When MAX-phase Ta2GaC (at 4 gigapascals) is calculated with PET-OMat-S (machine-learned potential), the volume is 14.2 Å³ per atom.
When Mn5Co (#189) is calculated with MEAM (force field) (remark: without LO-TO splitting), the highest zone-center phonon frequency is 240 cm⁻¹.